a-Al2O3 slab with 7.2 surface OH per nm², reaction O-H* + MoCl5 → O-MoCl4* + HCl at a full inhibitor layer of benzoic acid (bound by PhCOOH + OH* → C7H5O2* + H2O; 4.5 per nm²), less one molecule per cell,, in-plane cell area 1.11 nm²; rev-vdW-DF2//r²SCAN+rVV10 (remark: not checked against measurements; one patch of a glass that a learned potential made; other bonds change too; the slab has a lower form); reaction energy (from the separated reactants to the adsorbed products) -0.80 eV; reaction energy (from the separated reactants to the separated products) -0.80 eV
clean Ir(111), reaction Ru(EtCp)2 → Ru(EtCp)* + EtCp* (Ru(EtCp)2 = bis(ethylcyclopentadienyl)ruthenium), in-plane cell area 1.02 nm²; optB88-vdW//r²SCAN+rVV10 (remark: r2SCAN+rVV10 missed its lab check on barriers; a higher saddle may lie on the way; crowded by its periodic images; the adsorbed molecule has a nearly broken bond); activation barrier (from the adsorbed state) 0.53 eV
amorphous MoO3 slab with a surface OH density of 4.1 per nm², modeling the native oxide on molybdenum, bis(ethylcyclopentadienyl)ruthenium adsorbed on a full inhibitor layer of pyridine (bound by pyridine → C5H4N* + H*; 2.0 per nm²), supercell area 1.46 nm², p_gas = 10 Pa; transition-state theory on HSE06-D3(BJ)//r²SCAN+rVV10 (remark: not checked against measurements; a structure isn't fully relaxed; one patch of a glass that a learned potential made; with estimated vibrations); log10 of the equilibrium fractional coverage by the intact molecule, ignoring reactions (250 °C) -6.7
Ge(100)-(2×1):H with one H per dimer atom, reaction Ge-H* + MoO2Cl2 → Ge-MoO2Cl* + HCl, supercell area 1.28 nm², p_gas = 10 Pa; transition-state theory on r²SCAN+rVV10 (remark: this method missed its lab check on sticking probabilities; with estimated vibrations); log10 of the net rate per site in s⁻¹, ignoring competing reactions (150 °C) -7.6; log10 of the net rate per site in s⁻¹, ignoring competing reactions (250 °C) -6.1; log10 of the net rate per site in s⁻¹, ignoring competing reactions (350 °C) -5.1; log10 of the net rate per site in s⁻¹, ignoring competing reactions (450 °C) -4.3
a-WO3 surface (4.1 OH nm⁻²) representing the native oxide of tungsten, MoO2Cl2 adsorbed on a full inhibitor layer of 3-hexyne (bound by hexyne + H* → C6H11*; 2.7 per nm²), less one molecule per cell,, in-plane cell area 1.46 nm²; HSE06-D3(BJ)//r²SCAN+rVV10 (remark: not checked against measurements; one patch of a glass that a learned potential made); molecular adsorption energy (negative if bound) -0.76 eV
amorphous SiO2 with 4.1 OH per nm², reaction O-[C3H9Si]* + Si(OH)(OtBu)3 → O-Si(OtBu)3* + [C3H9Si]OH (Si(OH)(OtBu)3 = tris(tert-butoxy)(hydroxy)silane) at a full inhibitor layer of (dimethylamino)trimethylsilane (bound by SiMe3(NMe2) + H* → SiC3H9* + C2H7N; 2.8 per nm²), 1.45 nm² cell, gas at 10 Pa; transition-state theory on HSE06-D3(BJ)//r²SCAN+rVV10 (remark: not checked against measurements; from a constrained structure, not a true saddle; one patch of a glass that a learned potential made; the final products' energy is unknown; the slab has a lower form; with estimated vibrations); log10 of the net rate per site in s⁻¹, ignoring competing reactions (150 °C) -40.5; log10 of the net rate per site in s⁻¹, ignoring competing reactions (250 °C) -33.4; log10 of the net rate per site in s⁻¹, ignoring competing reactions (350 °C) -28.5
clean Mo(110), reaction Mo(CO)6 → Mo(CO)6* (between the inhibitors) at a full inhibitor layer of iodoethane (bound by EtI → C2H5* + I*; 2.6 per nm²), in-plane cell area 1.54 nm²; rev-vdW-DF2//r²SCAN+rVV10 (remark: not checked against measurements; the inhibitors move aside, over an unknown barrier; the top is only an upper limit; the top may be a constrained point on the way into the layer); transition-state energy (relative to the separated reactants) -0.06 eV; activation barrier (from the adsorbed state) 0.33 eV
Si(100)-(2×1), with one H on each dimer atom, carrying the product of Si-H* + Mo(NMe2)4 → Si-Mo(NMe2)3* + HNMe2, H2 adsorbed, in-plane cell area 1.18 nm²; r²SCAN+rVV10 (remark: not checked against measurements; the precursor's own reaction is doubtful); molecular adsorption energy (negative if bound) -0.30 eV
bare amorphous HfO2, reaction Ru(dmbd)(CO)3 → Ru(dmbd)(CO)2* + CO (Ru(dmbd)(CO)3 = tricarbonyl(2,3-dimethylbutadiene)ruthenium), 1.19 nm² cell, gas at 10 Pa; transition-state theory on ωB97M-V//r²SCAN+rVV10 (remark: r2SCAN+rVV10 missed its lab check on sticking probabilities; a lower path may exist; one patch of a glass that a learned potential made); Arrhenius activation energy of the reaction from the adsorbed state (250 °C) 1.48 eV; log10 of the rate constant of the reaction from the adsorbed state in s⁻¹ (250 °C) -2.1; log10 of the reverse rate constant in s⁻¹ (250 °C) 7.0; log10 of the reaction probability per collision (250 °C) -8.8
NH2/NH-terminated amorphous Si3N4 (4.3 NH2/nm², 4.3 NH/nm²), reaction C11H19O2* + H2O → Hthd + OH* at a full inhibitor layer of 2,2,6,6-tetramethyl-3,5-heptanedione (enol) (bound by Hthd + NH2* → C11H19O2* + NH3; 1.7 per nm²), in-plane cell area 1.16 nm²; r²SCAN+rVV10 (remark: this method missed its lab check on layers' densities and losses; its edge-sharing tetrahedra may be unusually reactive; one patch of a glass that a learned potential made; the slab has a lower form); transition-state energy (relative to the separated reactants) 0.54 eV; reaction energy (from the separated reactants to the separated products) 0.04 eV
bare Ru(10-10), reaction MoOCl4 → MoCl4* + O*, 0.92 nm² cell; rev-vdW-DF2//r²SCAN+rVV10 (remark: r2SCAN+rVV10 missed its lab check on barriers; a higher saddle may lie on the way; its electronic state is in doubt; r2SCAN+rVV10's magnetism here may be an artefact); transition-state energy (relative to the separated reactants) -5.32 eV
bare TiN(100) surface, reaction C5H7N2* + H2 → IMe + H* at a full inhibitor layer of 1,3-dimethylimidazol-2-ylidene (bound by IMe → C5H7N2* + ½ H2; 3.4 per nm²), supercell area 1.78 nm², p_gas = 10 Pa; transition-state theory on r²SCAN+rVV10 (remark: this method missed its lab check on layers' densities and losses); Arrhenius activation energy of desorption of the gaseous product (250 °C) 1.66 eV; log10 of the prefactor of desorption of the gaseous product in s⁻¹ (250 °C) 19.2; log10 of the rate constant of desorption of the gaseous product in s⁻¹ (250 °C) 3.2
wz-CoO(0001) with 5.7 bridging OH nm⁻², as a model of the native oxide on cobalt, reaction O-H* + HfCp(NMe2)3 → O-Hf(NMe2)3* + CpH (HfCp(NMe2)3 = (cyclopentadienyl)tris(dimethylamido)hafnium), supercell area 1.40 nm², p_gas = 10 Pa; transition-state theory on optB88-vdW//r²SCAN+rVV10 (remark: r2SCAN+rVV10 missed its lab check on sticking probabilities; a higher saddle may lie on the way; a lower path may exist; includes a rearrangement of the surface; this method nearly closes the oxide's gap; with estimated vibrations); log10 of the net rate per site in s⁻¹, ignoring competing reactions (150 °C) 2.7; log10 of the net rate per site in s⁻¹, ignoring competing reactions (250 °C) 1.0; log10 of the net rate per site in s⁻¹, ignoring competing reactions (350 °C) -0.2; log10 of the net rate per site in s⁻¹, ignoring competing reactions (450 °C) -1.0
clean W(110), reaction [C6H5O3P]H* + MoCl5 → [C6H5O3P]MoCl4* + HCl at a full inhibitor layer of phenylphosphonic acid (bound by PhPO3H2 → PC6H6O3* + ½ H2; 2.0 per nm²), in-plane cell area 1.48 nm²; optB88-vdW//r²SCAN+rVV10 (remark: not checked against measurements; the adsorbed precursor is ionized, so this holds only at about one per cell); activation barrier (from the adsorbed state) 0.65 eV
bare C54 TiSi2(001) surface, H2O adsorbed on a full inhibitor layer of aniline (bound by aniline → C6H6N* + H*; 4.5 per nm²), in-plane cell area 1.57 nm²; r²SCAN+rVV10 (remark: this method missed its lab check on layers' densities and losses; the slab has a lower form); molecular adsorption energy (negative if bound) -0.93 eV
GaN(0001) with a mixed 3:1 OH:H2O termination, one group on every top Ga atom, reaction O-H* + MoO2Cl2 → O-MoOCl2(OH)*, in-plane cell area 1.05 nm²; r²SCAN+rVV10 (remark: other bonds change too; the polar slab has an unscreened field; the slab has a lower form); H-O distance at the transition state (a bond that the reaction forms) 0.99 Å; Mo-O distance at the transition state (a bond that the reaction forms) 2.92 Å; O-H distance at the transition state (a bond that the reaction breaks) 1.76 Å; lower bound on the transition state's imaginary frequency 30 cm-1
hydroxylated rutile SnO2(110) carrying 4.7 terminal OH per nm² and 4.7 bridging OH per nm², MoCl5 adsorbed, supercell area 1.29 nm², p_gas = 10 Pa; transition-state theory on HSE06-D3(BJ)//r²SCAN+rVV10 (remark: not checked against measurements; includes a surface proton's move; sensitive to the slab's thickness); log10 of the equilibrium fractional coverage by the intact molecule, ignoring reactions (250 °C) 0.0
Cu(100) bearing 0.5 ML of fourfold-hollow Cl in a centred (2×2) arrangement, reaction Ru(tmm)(CO)3 → Ru(tmm)(CO)2* + CO* (and then CO leaves to the gas; Ru(tmm)(CO)3 = tricarbonyl(trimethylenemethane)ruthenium), supercell area 1.01 nm², p_gas = 10 Pa; transition-state theory on optB88-vdW//r²SCAN+rVV10 (remark: r2SCAN+rVV10 missed its lab check on sticking probabilities; a higher saddle may lie on the way); Arrhenius activation energy of the reaction from the adsorbed state (250 °C) 1.78 eV; log10 of the rate constant of the reaction from the adsorbed state in s⁻¹ (250 °C) -4.0; log10 of the reverse rate constant in s⁻¹ (250 °C) 6.1; log10 of the reaction probability per collision (250 °C) -16.6